crystal	symmetry	system	method	remark	ionization energy [eV]
rhombohedral ordered Ga<sub>0.5</sub>Al<sub>0.5</sub>N (11-20)	R3m, No. 160	9.4 Å film	LDA	-	5.91
tetragonal PbSn<sub>3</sub>O<sub>4</sub>	P4mm, No. 99	isolated sheet, 2 layers	LDA	doubtful	3.79
beta-Ga2O3	C2/m	(100) surface, 6.1 Å film	PBE	-	7.05
zinc-blende SnC	F-43m	(110) surface, 8.9 Å film, hydrogen-capped	PBE+D3(BJ)	-	4.52
rhombohedral PbCdSSe (11-20)	R3m, No. 160	6.1 Å film	vdW-DF-cx	-	5.12
orthorhombic AgTlTe (010)	Pnma, No. 62	9.7 Å film	r2SCAN	-	4.66
trigonal MoSSe	P3m1, No. 156	isolated sheet, 5 layers	r2SCAN+D3(BJ)	doubtful	3.83
Ga2Al3As5	Imm2	(100) surface, 4.1 Å film	LDA	-	5.69